Calculated properties

At the r2SCAN+rVV10 with HSE06 band edges level, Pnma ScAlO3(110) on Imm2 SrSi6N8(100) shows a valence-band offset (ScAlO3 minus SrSi6N8) of -1.39 eV and a conduction-band offset (ScAlO3 minus SrSi6N8) of 0.709 eV.
According to DFT-r2SCAN, TiMo5 (C2/m) has a total magnetic moment per atom of 0.0 Bohr magnetons per atom.
At the r2SCAN+rVV10 level, Ag(001) on Li3PO4(010) (lithiophosphate structure) shows an interface spacing of 2.56 Å.
According to r2SCAN+rVV10 with HSE06 band edges, a film of NaN3 (01-12) on MoSe2 (0001) has a valence-band offset (NaN3 minus MoSe2) of -0.688 eV and a conduction-band offset (NaN3 minus MoSe2) of 3.15 eV.